[transition-state theory on rev-vdW-DF2//r²SCAN+rVV10] amorphous HfO₂ with no terminating surface groups, MoO2Cl2 adsorbed on a full inhibitor layer of aniline (bound by aniline → C6H6N* + H*; 1.7 per nm²), less one molecule per cell,, in-plane cell area 1.19 nm², pressure of the gas 10 Pa (remark: not checked against measurements; one patch of a glass that a learned potential made; the reference layer relaxed to a lower form; with estimated vibrations): log10(equilibrium coverage) of the molecularly adsorbed species at 400 °C, as a fraction of sites and with reactions neglected = -1.2
[transition-state theory on rev-vdW-DF2//r²SCAN+rVV10] pristine (100) surface of TiN, bis(acetylacetonato)dicarbonylruthenium adsorbed on a full inhibitor layer of bis(dimethylamino)dimethylsilane (bound by SiMe2(NMe2)2 → SiC4H12N* + C2H6N*; 1.1 per nm²), in-plane cell area 1.78 nm² (remark: not checked against measurements; with estimated vibrations): Arrhenius activation energy for molecular desorption (250 °C) = 0.95 eV, 150 °C rate constant for desorption as the intact molecule, as log10(k/s⁻¹) = 10.8, 250 °C rate constant for desorption as the intact molecule, as log10(k/s⁻¹) = 12.9
[transition-state theory on r²SCAN+rVV10] a-SiO₂ (4.1 OH/nm²) bearing O-Mo(PhEt)(PhEt·H)* formed by O-H* + Mo(PhEt)2 → O-Mo(PhEt)(PhEt·H)*, reaction Mo(PhEt)(PhEt·H)* + H2 → MoH(PhEt)(PhEt·H)* + H* (with that H on an atom that held the fragment, and then MoC16H22 leaves to the gas), in-plane cell area 1.45 nm², pressure of the gas 10 Pa (remark: not checked against measurements; one patch of a glass that a learned potential made; the precursor's own reaction is doubtful; the slab has a lower form): Ea for desorption of the gaseous product (Arrhenius, 250 °C) = 1.29 eV, log10 of the prefactor of desorption of the gaseous product in s⁻¹ at 250 °C = 19.8, common logarithm of k_des in s⁻¹ for the volatile product at 250 °C = 7.4